First-principles data

| Crystal | Case | Theory | Remark | Result |
|---|---|---|---|---|
| Ge(001)-2×1 surface without adsorbates | band of the rock of SiH3 bonded to Si (2 modes per cell) at the reacting site after the step Si2H6(g) → Si2H5* + H* (at neighbouring atoms of two dimers in one row (bare Ge and bare Ge)), slab model with a cell area of 2.6 nm² | r2SCAN+rVV10 | the product may have lower forms | contrib. of named motion to band 59 % |
| MgCp2 adsorbed on bare bixbyite Y2O3(111) | coverage 0.52 per nm², intact | RPBE-D3//r2SCAN+rVV10 | not checked against measurements; partly dissociated, with a bond stretched by over 18% | adsorption energy, defined as E(adsorbate/surface) − E(surface) − E(free adsorbate) -2.03 eV |
| the gas-phase reaction [Be(OH)2]2 → 2 Be(OH)2 | - | CCSD(T)//PBE0-D3(BJ) | not checked against measurements | dissociation enthalpy ΔH at 298 K 218.8 kJ/mol |
| gallium(III) nitride | Si-H pair (Si_Ga–H_i), charge-state-specific ground-state geometry | r²SCAN | not checked against measurements | lowest principal value of the force dipole tensor at defect charge q = 0 (positive when it dilates the crystal) -5.8 eV; intermediate eigenvalue of the elastic dipole tensor in charge state 0 (positive for lattice expansion) -2.8 eV; maximum eigenvalue of the elastic dipole tensor Pij for q = 0 (positive = expansive) -0.6 eV |
| isolated Ir adatom on Ir(111) | - | r2SCAN+rVV10 | - | nearest Ir neighbor distance at the minimum-energy binding site 2.44 Å; zad − z_top(clean) at the lowest-energy site 1.83 Å; Bader partial charge at the energetically preferred site -0.06 e; unsigned Hirshfeld spin moment of the adatom in its ground-state adsorption site 0.94 Bohr magnetons; energy in the hcp hollow less that in the fcc hollow -0.077 eV |
| borophosphosilicate glass with three B and two P to 14 Si (modelled as Si28B6P4O75) | one H2 molecule | transition-state theory on r2SCAN+rVV10 | not checked against measurements; the glass is a bond-switching model; uncertain by an order of magnitude or more; a real film may be far more permeable; in some cells one of the path's saddles is unconfirmed, so the barrier may be too low | log10 of the permeability coefficient in mol/(m·s·Pa) at infinite dilution and 25 °C, median over 5 simulation cells -18.1; log10 of the permeability coefficient in mol/(m·s·Pa) at infinite dilution and 200 °C, median over 5 simulation cells -16.1; log10 of the permeability coefficient in mol/(m·s·Pa) at infinite dilution and 400 °C, median over 5 simulation cells -15.1; log10 of the permeability coefficient in mol/(m·s·Pa) at infinite dilution and 900 °C, median over 5 simulation cells -13.9 |
| one Ga atom on free-standing pristine monolayer 1T-PtS2 | - | r2SCAN+rVV10 | not checked against measurements; a trap on the path costs more to leave | ΔE‡ for passage through the sheet, relative to the landing site 2.40 eV |
| hydrogenated amorphous silicon carbide (SiC:H) with 42% H (modelled as Si40C44H60) | one NH3 molecule, at one cell's lowest site, centred 2.15 Å from the nearest atom of the undisturbed glass, closest contact H to H 1.98 Å | rev-vdW-DF2 on r2SCAN+rVV10 geometries | not checked against measurements; the glass is a bond-switching model | solution energy (relative to the free gas, negative if bound) 0.08 eV |